With HSE06, we obtain for Li$_{Zn}$ (site 1 of 3) in monoclinic ordered Mg$_{0.5}$Zn$_{0.5}$S$_{0.5}$Se$_{0.5}$ [Cm] (1/9 substitution) (remark: doubtful) a total spin moment m$_s$ of the cell of 0.254 Bohr magnetons and a largest atomic spin magnetic moment of 0.038 Bohr magnetons. Calculations on tetragonal Zr$_4$CN(110) surface [I4$_1$md] (slab thickness = 10.8 Å) with optB88-vdW yield a work function Φ of 3.15 eV. Calculations on rhombohedral intermetallic LaAg$_2$Zn [R$\bar{3}$m] with PBEsol yield a bulk modulus K of 71 GPa. With AM05, we obtain for the (11$\bar{2}$0) surface plane of hexagonal lanthanum zinc silicide (LaZnSi) [P$\bar{6}$m2] (slab thickness = 23.0 Å) a work function Φ of 2.91 eV. Calculations on tetragonal Mn$_4$VFeGe$_2$N$_2$ [I422] with PBEsol (remark: doubtful) yield an electronic density of states near the Fermi level (within about 0.4 eV) of 0.970 states/eV per atom, a spin polarisation in the vicinity of the Fermi level of -16.77 %, a largest atomic spin magnetic moment of 1.172 Bohr magnetons and an energy relative to the composition-weighted average of Mn$_2$FeGeN and Mn$_2$VGeN in their I4/mcm forms of 18.20 meV per atom. Calculations on trigonal intermetallic RuNi$_3$Cu$_2$ [P3m1] with HISS yield an electronic density of states near the Fermi level (within about 0.2 eV) of 0.311 states/eV per atom, a spin polarisation in the vicinity of the Fermi level of -25.86 % and a largest atomic spin magnetic moment of 1.331 Bohr magnetons. With HSE06, we obtain for trigonal InAlNSb [P3m1] an electronic density of states near the Fermi level (within about 0.4 eV) of 0.149 states/eV per atom. Calculations on a neutral Cl self-interstitial (Clᵢ) in K₂NaSbCl₆ [R3] (30-atom simulation cell) with HSE06 yield a calculated maximum gap around the Fermi energy of 2.949 eV, a calculated energy separation between the highest filled and lowest empty states of 0.901 eV, a total spin moment m$_s$ of the cell of 1 Bohr magnetons and a largest atomic spin magnetic moment of 0.215 Bohr magnetons. With PBEsol, we obtain for Se$_{Ag}$ in chalcopyrite silver indium sulfide (1/8 substitution) a total spin moment m$_s$ of the cell of 1 Bohr magnetons and a largest atomic spin magnetic moment of 0.364 Bohr magnetons. With HLE17, we obtain for neutral As$_{In}$ (site 4 of 4) in rhombohedral In$_6$PAs$_5$ [R3] (simulation box of 48 atoms) a total spin moment m$_s$ of the cell of 0.015 Bohr magnetons and a largest atomic spin magnetic moment of 0.002 Bohr magnetons. With revTPSS, we obtain for tetragonal Pb$_4$SnSSe$_4$ [I4/m] (remark: doubtful: it includes the strain energy of another functional's geometry) an E$_f$ of -0.55 eV/atom. Calculations on rhombohedral intermetallic Co$_2$Cu$_3$Al$_2$(11$\bar{2}$0) surface [R3m] (slab thickness = 5.2 Å) with PBEsol yield a magnetic moment per atom of 0.41 μB/atom. With HSE12, we obtain for hexagonal intermetallic MnCu$_4$In(10$\bar{1}$0) surface [P6$_3$mc] (slab thickness = 8.4 Å) an electronic density of states near the Fermi level (within about 0.2 eV) of 0.304 states/eV per atom and a spin polarisation in the vicinity of the Fermi level of -3.59 %. With PBEsol, we obtain for monoclinic ordered In$_{0.6}$Ga$_{0.4}$As(100) surface [C2] (slab thickness = 18.7 Å) an electron affinity (EA) of 3.84 eV. With r2SCAN, we obtain for a sheet of Hf2ZrS4Se2 [C2] (2 layers) an orientationally averaged effective hole mass (harmonic average) of 0.255 m0. Calculations on hexagonal intermetallic MoAl$_5$ [P6$_3$22] with HISS yield an electronic density of states near the Fermi level (within about 0.4 eV) of 0.145 states/eV per atom. With HSE06, we obtain for the (100) surface plane of tetragonal silver copper aluminum selenide (AgCuAl$_2$Se$_4$) [I$\bar{4}$2m] (slab thickness = 11.2 Å) an electron affinity (EA) of 4.74 eV. Calculations on tetragonal Pb$_4$GeTe$_5$(110) surface [I4] (slab thickness = 7.1 Å) with rev-vdW-DF2 yield a valence band maximum below the vacuum level of 4.66 eV. With PBEsol, we obtain for rhombohedral intermetallic Fe$_2$CoNi(11$\bar{2}$0) surface [R3m] (slab thickness = 4.9 Å) (remark: doubtful: the cells may differ in a second way, such as a distortion that only some of them made, so their differences needn't come from the stated change) a work function Φ of 4.34 eV. With SCAN+rVV10, we obtain for trigonal HgZn$_2$S$_2$Se(11$\bar{2}$0) surface [P3m1] (slab thickness = 6.0 Å) (remark: doubtful: it includes the strain energy of another functional's geometry) a surface energy per unit area of 0.48 J m⁻². With SOGGA, we obtain for orthorhombic intermetallic WRuCu$_2$Al$_6$(010) surface [Amm2] (slab thickness = 4.3 Å) (remark: doubtful) an electronic density of states near the Fermi level (within about 0.2 eV) of 0.482 states/eV per atom. Calculations on Pb$_{Sn}$ in orthorhombic CuSbSnS$_4$ [Imma] (1/4 substitution) with HSE06 yield a substitution energy of 0.93 eV. Calculations on Al$_{Si}$ in tetragonal ZnIn$_6$SiN$_8$ [P$\bar{4}$2m] (1/4 substitution) with HSE06 (remark: doubtful) yield a total spin moment m$_s$ of the cell of 1 Bohr magnetons. With PBEsol, we obtain for tetragonal intermetallic RuRh$_4$ [I4/m] (remark: without LO-TO splitting) a highest optical phonon frequency at Γ of 218 cm⁻¹. With MACE-MPA-0 (machine-learned potential), we obtain for MnP-type MoAs [Pnma] a bulk modulus K of 195 GPa. Calculations on neutral V$_{La}$ in monoclinic lanthanum hafnium niobium nitride (LaHfNbN$_3$) [P2$_1$/m] (24-atom supercell, referenced to the pure elements) with HSE06 (remark: doubtful: it includes the strain energy of another functional's geometry) yield a formation energy E$_f$ of 4.25 eV. With r2SCAN, we obtain for Al$_{Ni}$ in tetragonal magnesium nickel phosphide (MgNi$_2$P$_2$) [I4/mmm] (1/10 substitution) a lattice parameter along the a axis of 3.822 Å, a c-axis lattice parameter of 9.160 Å, an average distance from the dopant site to its 4 nearest neighbors of 2.354 Å and a lattice volume change on a per-atom basis of 2.096 %. With HISS, we obtain for the (11$\bar{2}$0) surface plane of trigonal cesium manganese bismuth chloride (CsMnBiCl$_6$) [P312] (slab thickness = 10.2 Å) a largest atomic spin magnetic moment of 4.621 Bohr magnetons. With HSE06, we obtain for orthorhombic scandium indium nitride (ScIn$_2$N$_3$) [Immm] a calculated bandgap energy of 1.81 eV. Calculations on orthorhombic ordered YTa$_{1.5}$Nb$_{0.5}$Ge$_2$ [C222] with r2SCAN yield an electronic density of states near the Fermi level (within about 0.4 eV) of 0.294 states/eV per atom and an energy relative to the composition-weighted average of YTa$_2$Ge$_2$ and YNb$_2$Ge$_2$ in their I4/mmm forms of 0.269 meV per atom. Calculations on Ge$_{Ga}$ (site 1 of 3) in rhombohedral intermetallic MnGa [R$\bar{3}$m] (1/13 substitution) with r2SCAN yield an electronic density of states near the Fermi level (within about 0.4 eV) of 0.541 states/eV per atom, a spin polarisation in the vicinity of the Fermi level of -29.34 %, a total spin moment m$_s$ of the cell of 36.12 Bohr magnetons and a largest atomic spin magnetic moment of 3.280 Bohr magnetons. Calculations on Cl$_{F}$ in trigonal indium cadmium gallium fluoride (InCdGaF$_6$) [P312] (1/18 substitution) with r2SCAN50 yield a calculated maximum gap around the Fermi energy of 6.302 eV and a calculated energy separation between the highest filled and lowest empty states of 6.302 eV.